First-principles data

At the transition-state theory on rev-vdW-DF2//r2SCAN+rVV10 level, the reaction N-H* + Hf(NMe2)4 → N-Hf(NMe2)3* + HNMe2 (Hf(NMe2)4 = tetrakis(dimethylamido)hafnium) at a full inhibitor layer of 1,2-ethanedithiol (bound by ethanedithiol + NH2* → C2H5S2* + NH3; 3.4 per nm²), less one molecule per cell, on non-crystalline Si3N4 with 4.3 surface NH2 and 4.3 surface NH per square nanometer (1.16 nm² cell, gas at 10 Pa) (remark: not checked against measurements; its edge-sharing tetrahedra may be unusually reactive; one patch of a glass that a learned potential made; the reference layer relaxed to a lower form; the slab has a lower form; with estimated vibrations) shows a log10 of the net rate per site in s⁻¹, ignoring competing reactions (150 °C) of -22.7, a log10 of the net rate per site in s⁻¹, ignoring competing reactions (250 °C) of -19.6 and a log10 of the net rate per site in s⁻¹, ignoring competing reactions (350 °C) of -17.5. According to rev-vdW-DF2//r2SCAN+rVV10, the reaction Ru(CO)3(tmm·H)* + H2 → RuH(CO)3(tmm·H)* + H* (with that H on an atom that held the fragment) on amorphous MoO3 with 4.1 OH per nm² (a model of molybdenum's native oxide), carrying the product of O-H* + Ru(tmm)(CO)3 → O-Ru(CO)3(tmm·H)* (1.46 nm² cell) (remark: not checked against measurements; a lower path may exist; one patch of a glass that a learned potential made; the path was followed in a higher electronic state) has an activation barrier (from the adsorbed state) of 1.89 eV and a transition-state energy (relative to the separated reactants) of 1.66 eV. At the r2SCAN+rVV10 level, bis(cyclopentadienyl)cobalt adsorbed on a full inhibitor layer of acetylacetone (enol) (bound by Hacac → C5H7O2* + ½ H2; 2.5 per nm²) on bare Ru(0001) (1.57 nm² cell) (remark: not checked against measurements) shows a molecular adsorption energy (negative if bound) of -0.89 eV. At the r2SCAN+rVV10 level, the reaction [C4H10O3P]* + HfI4 → I* + [C4H10O3P]HfI3* at a full inhibitor layer of butylphosphonic acid (bound by BuPO3H2 → PC4H10O3* + ½ H2; 5.4 per nm²), less one molecule per cell, on clean Cu(111) surface (1.48 nm² cell) (remark: not checked against measurements; a lower path may exist; the reference layer relaxed to a lower form; the top may be a constrained point on the way into the layer) shows a transition-state energy (relative to the separated reactants) of 1.58 eV. According to rev-vdW-DF2//r2SCAN+rVV10, the reaction O-H* + Ru(dmbd)(CO)3 → O-Ru(CO)3(dmbd·H)* (Ru(dmbd)(CO)3 = tricarbonyl(2,3-dimethylbutadiene)ruthenium) on hydroxylated hexagonal La2O3(0001), with 10.0 OH per nm² (1.20 nm² cell) (remark: r2SCAN+rVV10 missed its lab check on barriers; a lower path may exist; other bonds change too; the slab has a lower form; the surface has many forms, and lower ones may exist) has an activation barrier (from the adsorbed state) of 1.75 eV and a transition-state energy (relative to the separated reactants) of 1.11 eV. According to transition-state theory on optB88-vdW//r2SCAN+rVV10, the reaction Mo(CO)3(cht·H)* + H2 → MoH(CO)3* + cht·H2 on amorphous WO3 with 4.1 OH per nm² (a model of tungsten's native oxide), carrying the product of O-H* + Mo(cht)(CO)3 → O-Mo(CO)3(cht·H)* (1.46 nm² cell, gas at 10 Pa) (remark: not checked against measurements; a higher saddle may lie on the way; one patch of a glass that a learned potential made; other bonds change too; the precursor's own reaction is doubtful) has a log10 of the net rate per site in s⁻¹, ignoring competing reactions (150 °C) of -11.6, a log10 of the net rate per site in s⁻¹, ignoring competing reactions (250 °C) of -8.9, a log10 of the net rate per site in s⁻¹, ignoring competing reactions (350 °C) of -7.1 and a log10 of the net rate per site in s⁻¹, ignoring competing reactions (450 °C) of -5.7. According to HSE06-D3(BJ)//r2SCAN+rVV10, the reaction Co(C5H5)* + H2 → CoH* + CpH on Cu2O(100) with 5.6 bridging OH per nm² (a model of copper's native oxide), carrying the product of O-H* + CoCp2 → O-Co(C5H5)* + CpH (1.43 nm² cell) (remark: not checked against measurements; the precursor's own reaction is doubtful) has a reaction energy (from the separated reactants to the adsorbed products) of 0.87 eV. At the optB88-vdW//r2SCAN+rVV10 level, the reaction Hf(NMe2)4 → HfC6H18N3* + C2H6N* (Hf(NMe2)4 = tetrakis(dimethylamido)hafnium) at a full inhibitor layer of aniline (bound by aniline → C6H6N* + ½ H2; 3.9 per nm²), less one molecule per cell, on (110) face of molybdenum with a half monolayer of atomic oxygen adsorbed in threefold hollow positions (2×1 periodicity) (1.82 nm² cell) (remark: not checked against measurements; from a constrained structure, not a true saddle; the inhibitors move aside, over an unknown barrier; the top may be a constrained point on the way into the layer) shows a transition-state energy (relative to the separated reactants) of 0.85 eV. At the transition-state theory on r2SCAN+rVV10 level, dicarbonyl(cyclopentadienyl)cobalt adsorbed on clean Co(0001) surface (0.84 nm² cell, gas at 10 Pa) shows a log10 of the equilibrium fractional coverage by the intact molecule, ignoring reactions (250 °C) of 0.0. At the r2SCAN+rVV10 level, the reaction [C2H6N]* + RuCpEt(CO)2 → [C2H6N]Ru(C5H5)Et(CO)* + CO (RuCpEt(CO)2 = dicarbonyl(cyclopentadienyl)(ethyl)ruthenium) at a full inhibitor layer of bis(dimethylamino)dimethylsilane (bound by SiMe2(NMe2)2 → SiC4H12N* + C2H6N*; 1.1 per nm²) on clean (100) surface of TiN (1.78 nm² cell) (remark: an unconfirmed saddle; its electronic state is in doubt) shows a Bader charge of the reacting N atom at the transition state of -1.07 e, a Bader charge of the reacting Ru atom at the transition state of 0.90 e and a Bader charge of the reacting C atom at the transition state of 1.13 e. According to r2SCAN+rVV10, the reaction O-H* + Zr(NMe2)4 → O-Zr(NMe2)3* + HNMe2 (Zr(NMe2)4 = tetrakis(dimethylamido)zirconium) at a full inhibitor layer of butanethiol (bound by BuSH + OH* → C4H9S* + H2O; 3.0 per nm²) on hydroxylated monoclinic ZrO2 (-111) surface with a bridging OH density of 4.5 nm⁻² (1.33 nm² cell) (remark: an unconfirmed saddle; other bonds change too) has a reacting H-N distance at the transition state of 1.33 Å, a reacting Zr-O distance at the transition state of 2.96 Å, a reacting O-H distance at the transition state of 1.14 Å and a reacting Zr-N distance at the transition state of 2.16 Å. At the transition-state theory on ωB97M-V//r2SCAN+rVV10 level, the reaction O-H* + TiI4 → O-TiI3* + HI at a full inhibitor layer of (dimethylamino)trimethylsilane (bound by SiMe3(NMe2) + H* → SiC3H9* + C2H7N; 2.8 per nm²), less one molecule per cell, on amorphous SiO2 with 4.1 OH per nm² (1.45 nm² cell, gas at 10 Pa) (remark: not checked against measurements; one patch of a glass that a learned potential made; the slab has a lower form; with estimated vibrations) shows a Arrhenius activation energy of the reaction from the adsorbed state (400 °C) of 0.72 eV, a log10 of the rate constant of the reaction from the adsorbed state in s⁻¹ (400 °C) of 7.5, a log10 of the reverse rate constant in s⁻¹ (400 °C) of 8.3 and a log10 of the reaction probability per collision (400 °C) of -6.0. At the r2SCAN+rVV10 level, methoxo(methyl)bis(methylcyclopentadienyl)hafnium adsorbed on a full inhibitor layer of aniline (bound by aniline → C6H6N* + ½ H2; 2.7 per nm²) on clean W(110) surface (1.48 nm² cell) shows a shortest distance from the molecule's H to an inhibitor's H of 2.06 Å, a height of the precursor's Hf above the undisturbed layer's top heavy atom of 1.4 Å and a net Bader charge of the adsorbed molecule of -0.01 e. At the r2SCAN+rVV10 level, tetrakis(dimethylamido)hafnium adsorbed on a full inhibitor layer of acetylacetone (enol) (bound by Hacac + OH* → C5H7O2* + H2O; 2.8 per nm²), less one molecule per cell, on w-CoO(0001) with a bridging OH density of 5.7 × 10¹⁴ cm⁻² (Co native oxide model) (1.40 nm² cell) (remark: not checked against measurements; it binds more strongly between the inhibitors) shows a molecular adsorption energy (negative if bound) of -0.81 eV. According to transition-state theory on rev-vdW-DF2//r2SCAN+rVV10, H2 adsorbed on AlN(0001), with NH2 on three in four of the top Al atoms and NH3 on the rest, carrying the product of N-H* + MoO2(acac)2 → N-MoO(OH)(acac)2* (1.00 nm² cell) (remark: not checked against measurements; the polar slab has an unscreened field; the precursor's own reaction is doubtful; the reference surface relaxed to a lower form) has a Arrhenius activation energy of molecular desorption (250 °C) of 0.04 eV, a log10 of the rate constant of molecular desorption in s⁻¹ (150 °C) of 12.8, a log10 of the rate constant of molecular desorption in s⁻¹ (250 °C) of 12.9, a log10 of the rate constant of molecular desorption in s⁻¹ (350 °C) of 13.0 and a log10 of the rate constant of molecular desorption in s⁻¹ (450 °C) of 13.0. At the transition-state theory on HSE06-D3(BJ)//r2SCAN+rVV10 level, the reaction Ru(EtCp)* + H2 → RuH* + EtCpH on amorphous Al2O3 with 7.2 OH per nm² after the reaction O-H* + Ru(EtCp)(NC4H4) → O-Ru(EtCp)* + pyrrole (1.11 nm² cell, gas at 10 Pa) (remark: not checked against measurements; from a constrained structure, not a true saddle; one patch of a glass that a learned potential made; the precursor's own reaction is doubtful; the reference surface relaxed to a lower form; the slab has a lower form; with estimated vibrations) shows a log10 of the rate constant of the reaction from the adsorbed state in s⁻¹ (250 °C) of 4.4.